Calculated properties

According to transition-state theory with Eckart tunneling on ωB97M-V//ωB97X-D3(BJ), gas-phase silyl group transfer between ReF6 and Si2Cl6 producing Re(SiCl3)F5 and SiCl3F (remark: not checked against measurements; strong spin-orbit coupling is left out) has a log10 of the per-collision reaction probability at 100 °C in the high-pressure limit of -38.8, a log10 of the per-collision reaction probability at 200 °C in the high-pressure limit of -31.9, a log10 of the per-collision reaction probability at 300 °C in the high-pressure limit of -27.3 and a log10 of the per-collision reaction probability at 400 °C in the high-pressure limit of -24.1.
At the transition-state theory with Eckart tunneling on ωB97M-V//ωB97X-D3(BJ) level, the gas-phase oxygen transfer Rh(CH2CHCH2)(CO)2 + N2O → RhO(CH2CHCH2)(CO)2 + N2 (remark: this method missed its lab check on rates; part of the path wasn't followed, so the barrier may be higher; a far lower saddle may exist) shows a log10 of the per-collision reaction probability at 100 °C in the high-pressure limit of -29.3, a log10 of the per-collision reaction probability at 200 °C in the high-pressure limit of -23.9, a log10 of the per-collision reaction probability at 300 °C in the high-pressure limit of -20.3 and a log10 of the per-collision reaction probability at 400 °C in the high-pressure limit of -17.8.